Computed values

| crystal | symmetry | functional | atomic volume [A^3/atom] |
|---|---|---|---|
| Ca$_2$AlOsO$_6$ | P2$_1$/c, monoclinic | r2SCAN | 10.8 |
| Ba$_2$MnF$_7$ | P$\bar{1}$, triclinic | r2SCAN+U | 15.8 |
| K$_3$AsS$_4$ (potassium thioarsenate) | Pnma, orthorhombic | HSE06 | 29.3 |
| ordered TlSbSe$_{0.5}$S$_{1.5}$ | P$\bar{1}$, triclinic | vdW-DF-cx | 26.7 |
| MgMn$_3$Ni$_4$ | Im$\bar{3}$m, cubic | r2SCAN | 12.6 |
| Ni2Cr2Se5 | P21/m | r2SCAN+rVV10 | 18.3 |
| LiInTe$_2$ (lithium indium telluride) | R$\bar{3}$m, rhombohedral | r2SCAN+rVV10 | 26.9 |
| Sb$_2$Po$_2$S | R$\bar{3}$m, rhombohedral | r2SCAN+rVV10 | 31.1 |
| Nb$_2$In | P$\bar{3}$m1, trigonal | r2SCAN | 19.1 |
| Cs2HgS2 | C2/m | r2SCAN+rVV10 | 41.6 |
| Ba2LaGaS5 | Pnma | r2SCAN | 27.3 |
| MgAl$_2$TiO$_6$ | Pna2$_1$, orthorhombic | r2SCAN | 9.8 |